Computed values

C2F6Hg2O6S2 (P-1) by DD-RSH-CAM → calculated Eg^dir 6.938 eV
Ti4CoCu (P4/mmm) by DFT-PBEsol → mean atomic volume 14.3 Å^3/atom
Co5 Cu2 Pd1 (R3m, #160) by DFT-PBEsol → net spin moment 1.05 μB per atom
Mn7 Pt1 (P4/mmm, #123) by SevenNet-0 (machine-learned potential) (remark: not the ground state) → lowest optical phonon frequency at Γ (imaginary shown as negative) 49.93 cm-1
Ga1 In6 N7 (R3, #146), +1.2% [1-100] uniaxial strain by DFT (r2SCAN) → mean atomic volume 15.0 Å^3/atom
B1 C2 V6 (R-3, #148), +1% (0001) biaxial strain by DFT-PBEsol → DOS near EF (about ±0.2 eV) 0.873 states/eV per atom, strain-induced change in total energy 3.102 meV/atom, average in-plane stress (σxx + σyy)/2 (tensile > 0) 4.854 GPa
Ga3AlN3P (R3m), -0.5% biaxial strain in the (0001) plane by DFT-PBEsol → calculated Eg^dir 0.158 eV
F6 Sb1 Tl1 (R-3, #148) by DFT-PBEsol (remark: without LO-TO splitting) → maximum zone-center phonon frequency (no LO-TO splitting) 622 cm-1